DFT results

rev-vdW-DF2 predicts that the band of the Si-O stretch of O bonded to Hf and Si (mixed with the symmetric Hf-O stretch of O bonded to Hf and Si; the higher in wavenumber of 2 such; one mode per cell) at the reacting site after the step O-H* + O-HfI3* → (O)2HfI2* + HI (earlier: HfI4 binds at O-H and loses I as HI) on amorphous SiO2 with 4.1 OH per nm² (1.5 nm² cell) (remark: one small patch, and a learned potential made the glass; the product may have lower forms) has a mean internuclear distance r of the bonds taking part in the stretch of 1.632 Å.